Calculated properties

W3Mo6Mn2Cr in Imm2, #44 by MACE-MPA-0 (machine-learned potential) → bulk modulus 276 GPa